Simulation summary

According to r²SCAN ΔSCF on r²SCAN+rVV10 geometries, a surface Ta atom (bonded to 3 N, and to 2 C and Mo of the adsorbate; level with the adsorbate-free surface's top heavy atom) beside reacted Mo(CO)6 (split into C5MoO5 (on Ta) and CO (on Ta)) on bare θ-TaN(0001), ending in Ta (coverage 1.12 per nm²) (remark: its lab check passed, but had no case like this; the surface is metastable, as it has a lower form; other products may be lower) has a binding energy offset of the tantalum 4f7/2 photoemission peak from the substrate's own peak of -0.33 eV, a ΔBE_initial(Ta 4f7/2) vs. substrate peak of -0.14 eV and a final-state relaxation term in BE(Ta 4f7/2) − BE(substrate Ta 4f7/2) of -0.19 eV.

According to HSE06 ΔSCF on r²SCAN+rVV10 geometries, a Ta atom (in C6H18N3Ta; bonded to 3 N, and to 2 O of the surface) of the adsorbed product of the step O-H* + O-Ta(NMe2)4* → (O)2Ta(NMe2)3* + HNMe2 (earlier: Ta(NMe2)5 binds at O-H and loses NMe2 as HNMe2) on amorphous Ta2O5 with 4.7 OH per nm² (coverage 0.79 per nm²) (remark: its lab check passed, but had no case like this; one small patch, and a learned potential made the glass; the surface is metastable, as it has a lower form; the product may have lower forms; less sure for a transition metal in a compound) has a binding energy offset of the tantalum 4f7/2 photoemission peak from the substrate's own peak of -0.90 eV.